DFT results

r2SCAN meta-GGA predicts that P63mc 4H-SiC with 2.78% V occupancy of the C sublattice (1.3×10²¹ cm⁻³) (periodic array of neutral dopants, hexagonal site beside 4 Si, at the undoped r2SCAN lattice, site symmetry m, no SOC) (remark: not checked against measurements; another form is close in energy, and other methods may prefer it) has a fraction of the conduction band edge state on vanadium of 10 % and a minority-minus-majority spin splitting of the conduction band minimum (CBM) of -0.002 eV.

TASK on r²SCAN geometries predicts that hexagonal ZnO (P63mc) with V substituting for 6.25% of the Zn atoms (2.6×10²¹ cm⁻³) (periodically repeated neutral dopants, lattice constants fixed at the undoped r2SCAN values, no SOC) (remark: not checked against measurements; dopant states pin the Fermi level, so the carrier count is an estimate) has a fraction of the conduction band edge state on vanadium of 1.7 % and a minority-minus-majority spin splitting of the conduction band minimum (CBM) of 0.096 eV.

LAK on r²SCAN geometries gives V-substituted InGaZnO4 (R3m, 11.1% of the Ga sublattice, 1.4×10²¹ cm⁻³) (non-SOC calculation, crystal with distinct Ga and Zn layers, ordered array of charge-neutral dopants, local symmetry C_s, undoped lattice constants from r2SCAN) (remark: not checked against measurements; another form is close in energy, and other methods may prefer it) a fraction of the conduction band edge state on vanadium of 0.8 % and a minority-minus-majority spin splitting of the conduction band minimum (CBM) of 0.014 eV.